Calculated properties

clean Ru(0001) compared with amorphous SiO2 with an OH density of 4.1 nm⁻², initial uptake of tricarbonyl(1,3-cyclohexadiene)ruthenium after the inhibitor butylphosphonic acid (100 Pa; a layer with a one-molecule gap in each cell wherever it stays), precursor at 10 Pa by transition-state theory on r2SCAN+rVV10 (no better than guessing on published processes) (remark: this method missed its lab check on sticking probabilities; first steps on ideal surfaces, not a film's selectivity; one patch of a glass that a learned potential made; the slab has a lower form; this approach missed its lab check on selectivity; uptake on Ru(0001) is rough) => log10 of the uptake rate ratio of Ru(0001) to SiO2 at 150 °C -14.7, log10 of the uptake rate ratio of Ru(0001) to SiO2 at 250 °C -12.6